TaHfSe3Te (space group No. 6) was studied in HSE06 hybrid DFT (remark: doubtful: it includes the strain energy of another functional's geometry), where its ΔEf equals -1.04 eV atom⁻¹.
Within r2SCAN+D3(BJ), SOI2 (space group P21/m) is found to have a ΔEf of -0.49 eV atom⁻¹.
PbFeTi (space group No. 63) was studied in r2SCAN meta-GGA (remark: doubtful: it includes the strain energy of another functional's geometry), where its ΔEf equals 0.20 eV atom⁻¹.
Within r2SCAN meta-GGA, Co7Ge (space group No. 225) is found to have a ΔEf of 0.00 eV atom⁻¹.
Within DFT (PBEsol), La2Y4Li5Au (space group I4/mmm) is found to have a ΔEf of -0.04 eV atom⁻¹.
Y2O (space group I41/amd) was studied in DFT-LDA (remark: doubtful: it includes the strain energy of another functional's geometry), where its ΔEf equals -2.19 eV atom⁻¹.
Cs2Na2HfSe4 (space group C222) was studied in r2SCAN meta-GGA, where its ΔEf equals -1.49 eV atom⁻¹.
Ge2Si7C3 (space group No. 8) was studied in N12 (remark: doubtful: it includes the strain energy of another functional's geometry), where its ΔEf equals 0.27 eV atom⁻¹.
Within r2SCAN meta-GGA, AgInTeSe (space group No. 10) is found to have a ΔEf of -0.30 eV atom⁻¹.
Within r2SCAN meta-GGA, CuHgBrI (space group No. 156) is found to have a ΔEf of -0.23 eV atom⁻¹.
Within DFT (PBEsol), NiCo3Zr2Si4 (space group No. 21) is found to have a ΔEf of -0.88 eV atom⁻¹.
GaRu2V (space group No. 221) was studied in MS0, where its ΔEf equals -0.58 eV atom⁻¹.
Within rev-vdW-DF2, Mo2CrO8 (space group No. 164) is found to have a ΔEf of -2.02 eV atom⁻¹.
Within DFT (PBEsol), AlScMg2 (space group No. 139) is found to have a ΔEf of -0.16 eV atom⁻¹.
Within DFT (PBEsol), Ni3Pt2Fe3 (space group No. 160) is found to have a ΔEf of 0.01 eV atom⁻¹.
Within PET-OMAD-S (machine-learned potential), AlMg4Se5 (space group No. 139) is found to have a ΔEf of -1.10 eV atom⁻¹.